Computed values

Crystal; Case; Functional; Remark; Theoretical E_gap (thin slab, incl. surface states, before reaction) [eV]; Theoretical thin-slab band gap with surface states for the activated complex [eV]; Theoretical electronic gap of the thin slab model with its surface states following the reaction and release of any volatile product [eV]
dried amorphous SiO2, with strained, exposed Si and 1.4 free OH per nm²; reaction O-H* + InMe3 → O-InMe2* + CH4 (first ligand exchange), 1.45 nm² cell; r2SCAN+rVV10; one patch of a glass that a learned potential made; 5.79; 4.27; 4.60